Computed values

DFT-LDA gives La<sub>4</sub>FeCuCo<sub>2</sub>Ge<sub>8</sub> (Cm, No. 8) (remark: doubtful: it includes the strain energy of another functional's geometry) an enthalpy of mixing ΔH<sub>mix</sub> from the Amm2 end members La<sub>2</sub>FeCoGe<sub>4</sub> and La<sub>2</sub>CuCoGe<sub>4</sub> of -13.42 meV per atom.